First-principles data

According to r2SCAN with half a core hole, an O atom (neighbours Ga at 1.86 Å (which has 4 O), Ga at 1.86 Å (5 O), Zn at 1.93 Å (4 O)) in melt-quenched amorphous InGaZnO4 (quench rate 3 K/ps) (sample 6, generated by quenching, no defect introduced, smeared by 1 eV, energy axis anchored to the peak position measured for ZnO) (remark: such values missed their lab check; a learned potential made the glass) has an oxygen K-edge XAS onset (0.25 Mb cross-section threshold) of 532.67 eV, a centroid energy of the O K-edge absorption spectrum between 528 and 548 eV of 539.38 eV, a photon energy of the 1st of 3 absorption maxima at the oxygen K edge of 536.1 eV, an O K-edge XAS peak position (peak 2 of 3) of 537.9 eV and an energy position of peak 3 of 3 in the O K-edge absorption spectrum of 542.3 eV.